DFT results

Zn-Hf co-doped h-BN-like GaN (8.33% Zn, 8.33% Hf of cation sites), constrained to be planar (stress-free, Ga40Zn4Hf4N48 SQS supercell, one configuration) was studied in r²SCAN+rVV10 (remark: not checked against measurements), where its energy relative to the wurtzite phase equals 363.3 meV per formula unit.